According to HSE06 on r²SCAN+rVV10 geometries, polar orthorhombic (Pca21) HfO2 with La on 6.25% of the cation sites and compensating vacancies on 1.56% of the O sites (clamped to the polar phase's (111) plane at -1% biaxial strain, in its own lowest orientation, one quasi-random Hf30La2O63 cell) (remark: not checked against measurements) has an energy above the polar Pca2_1 film of 0.0 meV per formula unit.
At the DFT-LDA level, Sr-doped m-Hf$_{0.5}$Zr$_{0.5}$O$_{2}$ (P21/c), 6.25 cat% Sr, with 3.12% compensating O vacancies (epitaxial constraint: polar phase (001), biaxial strain -2%, orientation of lowest energy for this phase, 1 SQS, Hf$_{15}$Zr$_{15}$Sr$_{2}$O$_{62}$) (remark: not checked against measurements) shows an energy above the polar Pca2_1 film of -6.9 meV per formula unit.
According to HSE06 on r²SCAN+rVV10 geometries, tetragonal P42/nmc HfO$_{2}$ with Sn substituting 6.25% of the cations (epitaxial constraint: polar phase (111), biaxial strain +2%, orientation of lowest energy for this phase, 1 SQS, Hf$_{30}$Sn$_{2}$O$_{64}$) (remark: the same calculation in r2SCAN+rVV10 missed its lab check; the tetragonal cell is distorted, and is tetragonal only on average) has an energy above the polar Pca2_1 film of 43.6 meV per formula unit.